rev-vdW-DF2 gives triclinic C₃Se₈ [P1̄] (remark: doubtful) a hole mass (harmonic mean over directions) of 0.942 m_e. GAM predicts that orthorhombic Ca₂Ti₂S₃O₃ [Fmm2] (remark: doubtful) has a hole mass (harmonic mean over directions) of 0.483 m_e. rev-vdW-DF2 gives Te2O2SeS [Pm] (+2% biaxial strain in the (001) plane, other dimensions held) (remark: doubtful: it relaxed to a cell whose proportions differ from the given one's by over 8%) a hole mass (harmonic mean over directions) of 0.615 m_e, a median energy of the optical transitions of 3.199 eV, an energy relative to the unstrained cell of 4.433 meV/atom and a mean in-plane stress, positive in tension of 1.924 GPa. HLE16 predicts that Mg3Zn3Se5Te [P3m1] has a hole mass (harmonic mean over directions) of 0.493 m_e. vdW-DF2 predicts that triclinic C₄₆H₂₆Br₆N₈O₁₂ [P1̄] (P = 3 GPa) (remark: doubtful) has a hole mass (harmonic mean over directions) of 3.329 m_e. GFN1-xTB (tight binding) predicts that HfTi7O16 [P1] (+2% uniaxial strain along [001], other dimensions held) has a hole mass (harmonic mean over directions) of 2.715 m_e, an energy relative to the unstrained cell of 2.676 meV/atom and a uniaxial stress, positive in tension of 4.316 GPa. LAK gives trigonal LaYGeN₂O₂ [P3m1] a hole mass (harmonic mean over directions) of 1.761 m_e. r2SCAN+rVV10 predicts that MgZrRhIn [F-43m] has a hole mass (harmonic mean over directions) of 0.745 m_e. BLYP predicts that tetragonal Ti₂RuNiBi₂ [I4̄2d] (keeping the Ti₂RuNiSb₂ lattice) has a hole mass (harmonic mean over directions) of 0.701 m_e. r2SCAN+D3(BJ) predicts that orthorhombic InSbSe₃ [Cmc2₁] has a hole mass (harmonic mean over directions) of 0.437 m_e. r2SCAN+D3(BJ) predicts that tetragonal K₂I₃BrF₂ [I4mm] has a hole mass (harmonic mean over directions) of 1.081 m_e. PBEsol gives monoclinic YScSe₂O₆F₂ [Pm] a hole mass (harmonic mean over directions) of 1.739 m_e.